First-principles data

Compound & Space group & Case & Theory & Result \\
\hline
Ca$_2$O$_3$V & Immm, #71 & - & HSE06 hybrid DFT & longest O–neighbour distance in the first coordination sphere 2.405 Å \\
ordered K$_{0.5}$Rb$_{0.5}$AgO$_2$ & Amm2, #38 & - & r2SCAN meta-GGA & longest O–neighbour distance in the first coordination sphere 2.009 Å \\
moganite (O$_2$Si) & - & +1.5% biaxial strain in the (100) plane & r2SCAN meta-GGA & longest O–neighbour distance in the first coordination sphere 1.620 Å; out-of-plane strain ε$_⊥$ for the (100) orientation -0.146 % \\
Bi$_4$MgO$_8$ & P$\bar{1}$, #2 & -2% biaxial strain in the (001) plane & HSE06 hybrid DFT & longest O–neighbour distance in the first coordination sphere 2.377 Å; out-of-plane strain ε$_⊥$ for the (001) orientation 1.359 % \\
O$_{12}$Sc$_5$WY & P1, #1 & +2% biaxial strain in the (001) plane & r2SCAN meta-GGA & longest O–neighbour distance in the first coordination sphere 2.330 Å; out-of-plane strain ε$_⊥$ for the (001) orientation -1.849 % \\
ordered Mg$_{0.75}$Zn$_{0.25}$O & C2/m, #12 & -0.75% biaxial strain in the (100) plane & r2SCAN meta-GGA & longest O–neighbour distance in the first coordination sphere 2.130 Å; out-of-plane strain ε$_⊥$ for the (100) orientation 0.339 % \\
WMoO4 & Cmmm & -1.5% uniaxial strain along [001] & r2SCAN meta-GGA & longest O–neighbour distance in the first coordination sphere 2.045 Å; average Poisson strain 0.313 % \\
CaIrO3-type GeMgO$_3$ & - & -1% biaxial strain in the (100) plane & r2SCAN meta-GGA & longest O–neighbour distance in the first coordination sphere 2.025 Å; out-of-plane strain ε$_⊥$ for the (100) orientation 0.246 % \\